orthorhombic O8 Sn1 Ta1 Ti2 (Cmmm, no. 65) was studied in r²SCAN+U, where its energy separation to the next valence band of the same spin equals 0.12 eV. orthorhombic Fe1 La2 N3 (Immm, no. 71) was studied in r2SCAN meta-GGA, where its energy separation to the next valence band of the same spin equals 0.13 eV. Within r²SCAN+U, monoclinic Ca1 Fe1 O7 P2 (P21/c, no. 14) is found to have an energy separation to the next valence band of the same spin of 0.05 eV. rhombohedral Ni5 O24 P6 Sb1 (R3, no. 146) was studied in r²SCAN+U, where its energy separation to the next valence band of the same spin equals 0.00 eV.